Simulation summary

AM05 run on Ni2Sc2Ge [Immm, no. 71], ε_biax = +2% in the (010) plane finished: calculated band gap = 0.00 eV
HSEsol run on YAu2Ge2 [I4/mmm], at 6 GPa finished: calculated band gap = 0.00 eV
DFT-HSE06 run on Pd4BaO8 [R-3m, no. 166], at the lattice parameters of BaNi4O8 (remark: doubtful: a missing or small moment may come from starting with too little spin, or none) finished: calculated band gap = 0.00 eV
DFT-r2SCAN run on Rb4HClBr2 [P2/m, no. 10], -3% [001] uniaxial strain, lateral dimensions fixed finished: calculated band gap = 4.11 eV